Crystal & Space group & Functional & Result \\
\hline
Ca2Mg2As2O & I4/mmm & r2SCAN meta-GGA & r.m.s. amplitude of thermal vibration of Ca along the c-axis at T = 298 K 0.084 Å; square root of the mean-square displacement (MSD) of Ca along an axis normal to c at 298 K 0.089 Å; r.m.s. amplitude of thermal vibration of Mg along the c-axis at T = 298 K 0.099 Å; square root of the mean-square displacement (MSD) of Mg along an axis normal to c at 298 K 0.086 Å; r.m.s. amplitude of thermal vibration of As along the c-axis at T = 298 K 0.081 Å; square root of the mean-square displacement (MSD) of As along an axis normal to c at 298 K 0.077 Å \\
Ba2LaAlTe5 & Cmc21 & r2SCAN+rVV10 & rms vibrational amplitude of Al in the a direction at 298 K 0.116 Å; √⟨u_b²⟩ of Al at 298 K 0.123 Å; r.m.s. amplitude of thermal vibration of Al along the c-axis at T = 298 K 0.135 Å; rms vibrational amplitude of Te in the a direction at 298 K 0.111 Å; √⟨u_b²⟩ of Te at 298 K 0.124 Å; r.m.s. amplitude of thermal vibration of Te along the c-axis at T = 298 K 0.126 Å \\
TlTeF5 & Pnma & r2SCAN+rVV10 & rms vibrational amplitude of Tl in the a direction at 298 K 0.172 Å; √⟨u_b²⟩ of Tl at 298 K 0.154 Å; r.m.s. amplitude of thermal vibration of Tl along the c-axis at T = 298 K 0.160 Å; rms vibrational amplitude of Te in the a direction at 298 K 0.141 Å; √⟨u_b²⟩ of Te at 298 K 0.136 Å; r.m.s. amplitude of thermal vibration of Te along the c-axis at T = 298 K 0.144 Å \\
Y2FeSbO7 & Imma & r2SCAN+U & rms vibrational amplitude of Y in the a direction at 298 K 0.069 Å; √⟨u_b²⟩ of Y at 298 K 0.086 Å; r.m.s. amplitude of thermal vibration of Y along the c-axis at T = 298 K 0.082 Å; rms vibrational amplitude of Fe in the a direction at 298 K 0.065 Å; √⟨u_b²⟩ of Fe at 298 K 0.062 Å; r.m.s. amplitude of thermal vibration of Fe along the c-axis at T = 298 K 0.061 Å \\
double perovskite Ca2InSbO6 & - & r2SCAN meta-GGA & rms vibrational amplitude of Ca in the a direction at 298 K 0.081 Å; √⟨u_b²⟩ of Ca at 298 K 0.077 Å; r.m.s. amplitude of thermal vibration of Ca along the c-axis at T = 298 K 0.087 Å; rms vibrational amplitude of In in the a direction at 298 K 0.062 Å; √⟨u_b²⟩ of In at 298 K 0.059 Å; r.m.s. amplitude of thermal vibration of In along the c-axis at T = 298 K 0.060 Å \\
Hf3Ni4Sb2As2 & I-42m & r2SCAN meta-GGA & r.m.s. amplitude of thermal vibration of Hf along the c-axis at T = 298 K 0.065 Å; square root of the mean-square displacement (MSD) of Hf along an axis normal to c at 298 K 0.062 Å; r.m.s. amplitude of thermal vibration of Ni along the c-axis at T = 298 K 0.072 Å; square root of the mean-square displacement (MSD) of Ni along an axis normal to c at 298 K 0.071 Å; r.m.s. amplitude of thermal vibration of Sb along the c-axis at T = 298 K 0.071 Å; square root of the mean-square displacement (MSD) of Sb along an axis normal to c at 298 K 0.060 Å \\
Sr2CdWO6 & P21/c & r2SCAN meta-GGA & rms vibrational amplitude of Sr in the a direction at 298 K 0.091 Å; √⟨u_b²⟩ of Sr at 298 K 0.091 Å; r.m.s. amplitude of thermal vibration of Sr along the c-axis at T = 298 K 0.090 Å; rms vibrational amplitude of Cd in the a direction at 298 K 0.077 Å; √⟨u_b²⟩ of Cd at 298 K 0.075 Å; r.m.s. amplitude of thermal vibration of Cd along the c-axis at T = 298 K 0.074 Å \\
silver thioantimonite (Ag3SbS3) & P21/c & r2SCAN meta-GGA & rms vibrational amplitude of S in the a direction at 298 K 0.146 Å; √⟨u_b²⟩ of S at 298 K 0.138 Å; r.m.s. amplitude of thermal vibration of S along the c-axis at T = 298 K 0.143 Å \\
β-zinc tetraborate & - & r2SCAN meta-GGA & rms vibrational amplitude of O in the a direction at 298 K 0.060 Å; √⟨u_b²⟩ of O at 298 K 0.059 Å; r.m.s. amplitude of thermal vibration of O along the c-axis at T = 298 K 0.058 Å \\
Mg3FeAl9Si5 & P-62m & r2SCAN meta-GGA & r.m.s. amplitude of thermal vibration of Mg along the c-axis at T = 298 K 0.102 Å; square root of the mean-square displacement (MSD) of Mg along an axis normal to c at 298 K 0.111 Å; r.m.s. amplitude of thermal vibration of Fe along the c-axis at T = 298 K 0.062 Å; square root of the mean-square displacement (MSD) of Fe along an axis normal to c at 298 K 0.060 Å; r.m.s. amplitude of thermal vibration of Al along the c-axis at T = 298 K 0.104 Å; square root of the mean-square displacement (MSD) of Al along an axis normal to c at 298 K 0.099 Å \\
lithium orthothiostannate (Li4SnS4) & Pnma & r2SCAN meta-GGA & rms vibrational amplitude of S in the a direction at 298 K 0.120 Å; √⟨u_b²⟩ of S at 298 K 0.118 Å; r.m.s. amplitude of thermal vibration of S along the c-axis at T = 298 K 0.119 Å \\
zinc selenite (ZnSeO3) & Pbca & r2SCAN meta-GGA & rms vibrational amplitude of Zn in the a direction at 298 K 0.099 Å; √⟨u_b²⟩ of Zn at 298 K 0.089 Å; r.m.s. amplitude of thermal vibration of Zn along the c-axis at T = 298 K 0.111 Å; rms vibrational amplitude of Se in the a direction at 298 K 0.081 Å; √⟨u_b²⟩ of Se at 298 K 0.087 Å; r.m.s. amplitude of thermal vibration of Se along the c-axis at T = 298 K 0.096 Å \\
Ca2(O2)Br3 & C2/m & r2SCAN+rVV10 & rms vibrational amplitude of Ca in the a direction at 298 K 0.136 Å; √⟨u_b²⟩ of Ca at 298 K 0.120 Å; r.m.s. amplitude of thermal vibration of Ca along the c-axis at T = 298 K 0.156 Å; rms vibrational amplitude of O in the a direction at 298 K 0.155 Å; √⟨u_b²⟩ of O at 298 K 0.143 Å; r.m.s. amplitude of thermal vibration of O along the c-axis at T = 298 K 0.156 Å \\
BaAl4As2O12 & I4/m & r2SCAN meta-GGA & r.m.s. amplitude of thermal vibration of O along the c-axis at T = 298 K 0.058 Å; square root of the mean-square displacement (MSD) of O along an axis normal to c at 298 K 0.066 Å \\
Zn2GaSbO6 & R3 & r2SCAN meta-GGA & r.m.s. amplitude of thermal vibration of Zn along the c-axis at T = 298 K 0.095 Å; square root of the mean-square displacement (MSD) of Zn along an axis normal to c at 298 K 0.070 Å; r.m.s. amplitude of thermal vibration of Ga along the c-axis at T = 298 K 0.066 Å; square root of the mean-square displacement (MSD) of Ga along an axis normal to c at 298 K 0.061 Å; r.m.s. amplitude of thermal vibration of Sb along the c-axis at T = 298 K 0.055 Å; square root of the mean-square displacement (MSD) of Sb along an axis normal to c at 298 K 0.052 Å \\
Mg2Rh5GaB2 & P4/mbm & r2SCAN meta-GGA & r.m.s. amplitude of thermal vibration of B along the c-axis at T = 298 K 0.067 Å; square root of the mean-square displacement (MSD) of B along an axis normal to c at 298 K 0.078 Å \\